{"compound": "Mg₄W₃O₁₄", "space_group": "C2/c", "method": "r2SCAN+U", "net magnetization [Bohr magnetons per atom]": 0.00}
{"compound": "W₇KSi₆N₁₈", "space_group": "C2/m", "method": "r²SCAN", "remark": "the magnetic order is undecided", "net magnetization [Bohr magnetons per atom]": 0.03}